gas-phase reaction In(acac)3 + NH3 → In(NH2)(acac)2 + Hacac, acac: acetylacetonato | r2SCAN-D4//ωB97M-V (remark: not checked against measurements; the saddle lies below the separated products; the barrier from the reactants' complex may be much higher) | one-step enthalpic barrier at 298 K, measured from the isolated reactants: 77.4 kJ/mol
gas-phase oxidative addition CoCp(CO) + HCl → CoHCpCl(CO) | PBE0-D3(BJ)//ωB97X-D3(BJ) (remark: the same calculation in ωB97M-V missed its lab check on activation energies) | transition-state enthalpy relative to the separated reactants at 298 K for the triplet pathway: 33.0 kJ/mol
gas-phase reaction Sn(OEt)2 → SnH(OEt) + MeCHO | r2SCAN-D4//PBE0-D3(BJ) (remark: not checked against measurements; the saddle lies below the separated products) | ΔH‡_298K for a single step: 112.9 kJ/mol
gas-phase protolysis CoCp(CO)2 + CH3OH → Co(CH3O)(CO)2 + CpH | ωB97M-V//ωB97X-D3(BJ) (remark: this method missed its lab check on activation energies) | enthalpy of activation at 298 K (singlet pathway, from separated reactants): 150.8 kJ/mol
the gas-phase reaction W((CH3)3CN)2(N(CH3)2)2 → W((CH3)3CN)2(CH3NCH2) + HN(CH3)2 | PBE0-D3(BJ) (remark: the same calculation in ωB97M-V missed its lab check on main-group barriers; the saddle lies below the separated products) | activation enthalpy ΔH‡ at 298 K, one step: 173.3 kJ/mol | activation entropy at 298 K and 1 bar (one step): -15 J/(mol K)
gas-phase reaction GeMe3(iPr) → GeHMe3 + propene | CCSD(T)//PBE0-D3(BJ) (remark: not checked against measurements) | ΔH‡_298K for a single step: 399.9 kJ/mol
gas-phase reaction TiH(OtBu)3 → Ti(OtBu)2 + tBuOH | r2SCAN-D4//PBE0-D3(BJ) (remark: not checked against measurements; the saddle lies below the separated products; the program warned about an electronic state; the products need a change of spin) | ΔH‡_298K for a single step: 248.3 kJ/mol
the gas-phase reaction V(OEt)4 → V(OH)(OEt)3 + C2H4 | PBE0-D3(BJ) (remark: not checked against measurements) | ΔH‡_298K for a single step: 252.5 kJ/mol | entropy of activation at 298 K and 1 bar (one step): 4 J/(mol K)
the gas-phase reaction InH2I → InH + HI | r2SCAN-D4//PBE0-D3(BJ) (remark: not checked against measurements; the saddle lies below the separated products) | ΔH‡_298K for a single step: 148.3 kJ/mol
gas-phase oxidative addition of SiH4 to Pt(CH3)2(CO)2 to form PtH(SiH3)(CH3)2(CO)2 | CCSD(T)//ωB97X-D3(BJ) (remark: the same calculation in ωB97M-V missed its lab check on activation energies; its basis overbinds saddles with such heavy atoms, so the barrier is probably too low) | enthalpy of activation at 298 K (singlet pathway, from separated reactants): 82.0 kJ/mol
the gas-phase reaction BH2(NMe2) → BH3 + MeN=CH2 | PBE0-D3(BJ)//ωB97M-V (remark: not checked against measurements; the saddle lies below the separated products) | ΔH‡_298K for a single step: 230.5 kJ/mol
gas-phase reaction MoO2Br2 + SiH3OH → MoO(OSiH3)(OH)Br2, second reactant: a molecular model of a lone silanol, in its smallest model; surface modeled: silica | CCSD(T)//ωB97X-D3(BJ) (remark: not checked against measurements; its basis overbinds saddles with such heavy atoms, so the barrier is probably too low) | enthalpy of activation at 298 K (singlet pathway, from separated reactants): 69.0 kJ/mol
gas-phase reaction Ge(OMe)2 → GeH(OMe) + HCHO | CCSD(T)//PBE0-D3(BJ) (remark: not checked against measurements; the saddle lies below the separated products) | ΔH‡_298K for a single step: 169.9 kJ/mol
gas-phase reaction CH3NHCH2CH2N(CH3)CH3 → CH3NHCHCH2 + HN(CH3)2 | PBE0-D3(BJ) (remark: the same calculation in ωB97M-V missed its lab check on main-group barriers) | activation enthalpy ΔH‡ at 298 K, one step: 253.4 kJ/mol | activation entropy at 298 K and 1 bar (one step): -6 J/(mol K)
gas-phase reaction Pt(CH2CHCH2)2 → PtH(CH2CHCH2) + CH2CCH2 | r2SCAN-D4//PBE0-D3(BJ) (remark: the same calculation in ωB97M-V missed its lab check on main-group barriers; the saddle lies below the separated products; a bond opens before this saddle, over an unknown barrier) | activation enthalpy ΔH‡ at 298 K, one step: 126.0 kJ/mol
the gas-phase reaction P(tBu)3 → PH(tBu)2 + Me2C=CH2 | r2SCAN-D4//PBE0-D3(BJ) (remark: not checked against measurements) | ΔH‡_298K for a single step: 250.3 kJ/mol
gas-phase reaction MoO2F2 + NH3 → MoO2F(NH2) + HF | CCSD(T)//PBE0-D3(BJ) (remark: not checked against measurements; the barrier from the reactants' complex may be much higher) | one-step enthalpic barrier at 298 K, measured from the isolated reactants: 34.1 kJ/mol
gas-phase SiH4 activation by Ir(acac)(CO)2 via oxidative addition to form IrH(SiH3)(acac)(CO)2, acac: acetylacetonate | r2SCAN-D4//ωB97X-D3(BJ) (remark: the same calculation in ωB97M-V missed its lab check on activation energies) | enthalpy of activation at 298 K (singlet pathway, from separated reactants): 52.3 kJ/mol
gas-phase reaction BCl2(NEt2) → BHCl2 + EtN=CHMe | r2SCAN-D4//PBE0-D3(BJ) (remark: not checked against measurements) | ΔH‡_298K for a single step: 233.7 kJ/mol
the gas-phase protolysis Ru(C2H5)Cp(CO)2 + HI → RuCpI(CO)2 + C2H6 | PW6B95-D3(BJ)//ωB97X-D3(BJ) (remark: the same calculation in ωB97M-V missed its lab check on activation energies) | enthalpy of activation at 298 K (singlet pathway, from separated reactants): 59.0 kJ/mol
gas-phase reaction Al(C2H5)2(acac) → Al(CH3C(O)CHC(CH2)O)(C2H5) + C2H6, acac: acetylacetonate | rev-vdW-DF2//PBE0-D3(BJ) (remark: the same calculation in ωB97M-V missed its lab check on main-group barriers) | activation enthalpy ΔH‡ at 298 K, one step: 198.5 kJ/mol
the gas-phase reaction Si(OCH3)3(CH2CH2CH3) + SiH3OH → Si(OCH3)2(OSiH3)(CH2CH2CH3) + CH3OH, second reactant: a molecular model of a lone silanol, in its smallest model; surface modeled: silica | r2SCAN-D4//ωB97X-D3(BJ) (remark: not checked against measurements) | enthalpy of activation at 298 K (singlet pathway, from separated reactants): 64.0 kJ/mol
gas-phase reaction RuO4 + HOSiH2OSiH2OH → RuO3(OSiH2OSiH2OH)(OH), second reactant: a molecular model of a pair of neighbouring silanols; surface modeled: silica | PBE0-D3(BJ)//ωB97X-D3(BJ) (remark: not checked against measurements; a proton relay through the neighboring OH wasn't searched, and can be far lower) | enthalpy of activation at 298 K (singlet pathway, from separated reactants): 103.5 kJ/mol
the gas-phase protolysis HfCl4 + CH3OH → Hf(CH3O)Cl3 + HCl | CCSD(T)//ωB97X-D3(BJ) (remark: the same calculation in ωB97M-V missed its lab check on activation energies; its basis overbinds saddles with such heavy atoms, so the barrier is probably too low) | enthalpy of activation at 298 K (singlet pathway, from separated reactants): -4.9 kJ/mol